Computed values

With PET-OMat-S (machine-learned potential), we obtain for Ti₂CdCl₄ (C2/m, #12) (at the lattice parameters of Ti₂CdBr₄) (remark: doubtful: it relaxed to a cell whose proportions differ from the given one's by over 8%) a shear modulus (Hill average) of 5.12 GPa, a Young's modulus (Hill average) of 10.64 GPa, a Poisson's ratio (Hill average) of 0.039, a longitudinal speed of sound in a polycrystal of 2.027 km/s, a transverse speed of sound in a polycrystal of 1.404 km/s and an elastic Debye temperature of 143.3 K.
Calculations on La₃Li₂Sn₂ (Immm, #71) ((001) plane strained biaxially by +1.2%) with vdW-DF2 yield a density of states within about 0.2 eV of the Fermi level of 1.002 states/eV per atom.
With HSE06, we obtain for Zr₂PtIr₃Si₄ (P-4m2, #115) (remark: without LO-TO splitting) a top optical phonon of 523 cm⁻¹.
Calculations on hexagonal close-packed aluminium with LAK yield a density of states within about 0.2 eV of the Fermi level of 0.380 states/eV per atom and a mean Fermi velocity of 15.16 10⁵ m/s.
Calculations on Zr₄RuSi₄ (C2/m, #12) with r²SCAN yield a density of states within about 0.2 eV of the Fermi level of 0.430 states/eV per atom.
With PBEsol, we obtain for GaAlBAs3 (Cm) a lowest optical phonon at the zone centre (negative if imaginary) of 82.00 cm⁻¹.
Calculations on COSe (R3m, #160) ((10-10) plane strained biaxially by +4.5%) with HSE06+D3 yield a calculated band gap of 5.4 eV.
With r²SCAN, we obtain for Rb₂CdSi (Cmcm, #63) an energy of formation of -0.1 eV per atom.